First-principles data

Q: What does r²SCAN+U give for SrMn(PO<sub>4</sub>)<sub>2</sub> (space group No. 12)?
A: The quadrupole coupling size (Mn) is 25.5 MHz, the highest NQR line (Mn) is 7.63 MHz, the field gradient Vzz (P) is -2.73 ×10²¹ V/m² and the field gradient's asymmetry (P) is 0.09.

Q: What does r²SCAN+rVV10 give for CaC<sub>2</sub>O<sub>4</sub>·H<sub>2</sub>O (space group No. 14)?
A: The hole mass (along b) is 2.7 m_e, the hole mass (at 18° from a) is 9.6 m_e and the hole mass (at 18° from the normal to the ab plane) is 30 m_e.

Q: What does r2SCAN give for KLiAgPS4 (space group I-4)?
A: The electron mass (in the ab plane) is 0.94 m_e and the electron mass (along c) is 0.59 m_e.

Q: What does r²SCAN+rVV10 give for SrIn<sub>8</sub>Bi<sub>6</sub> (space group No. 148)?
A: The states at the Fermi level per eV per atom of its element (Sr 4d) is 0.21, the states at the Fermi level per eV per atom of its element (In 5s) is 0.21, the states at the Fermi level per eV per atom of its element (In 5p) is 0.29, the states at the Fermi level per eV per atom of its element (Bi 6s) is 0.058 and the states at the Fermi level per eV per atom of its element (Bi 6p) is 0.29.

Task: estimate the r2SCAN result for HZO (HfZrO<sub>4</sub>) (space group No. 14).
Answer: elastic constant (C11) 329 GPa, elastic constant (C12) 179 GPa, elastic constant (C13) 158 GPa, elastic constant (C22) 273 GPa, elastic constant (C23) 164 GPa and elastic constant (C33) 408 GPa

Task: estimate the r2SCAN result for Sr<sub>2</sub>Ni<sub>3</sub>GaGe<sub>4</sub> (space group No. 115).
Answer: interband ε2 (3 eV) 9.1 and interband ε2 (5 eV) 7.7

Task: estimate the r²SCAN+rVV10 result for Hg<sub>2</sub>As<sub>3</sub>Br (space group No. 15).
Answer: nearest neighbours (As–As) 2.43 Å, nearest neighbours (Hg–As) 2.54 Å and nearest neighbours (Hg–Br) 3.15 Å

Task: estimate the r2SCAN result for La<sub>2</sub>Ir<sub>4</sub>Ge<sub>3</sub>Sb (space group No. 115).
Answer: interband ε2 (0.5 eV) 28, interband ε2 (0.75 eV) 40, interband ε2 (1 eV) 32, interband ε2 (1.25 eV) 33, interband ε2 (1.5 eV) 24 and interband ε2 (2 eV) 15

Task: estimate the HSE06 result for SrCa3V4O12 (space group Pm).
Answer: sizes of the largest moments within atomic spheres (V) 0.76 μB

Task: estimate the HSE06 result for Tl<sub>4</sub>La<sub>3</sub>YS<sub>8</sub> (space group No. 166).
Answer: theoretical band gap with spin-orbit coupling 2.34 eV

Q: What does r2SCAN give for CaVO(AsO4) (space group P21)?
A: The energy above hull is 111 meV/atom, the cohesive energy is 5.34 eV/atom and the density is 4.15 g/cm³.

Q: What does r²SCAN+rVV10 give for C<sub>8</sub>H<sub>14</sub>CuN<sub>4</sub>O<sub>8</sub> (space group No. 14)?
A: The theoretical band gap is 1.71 eV.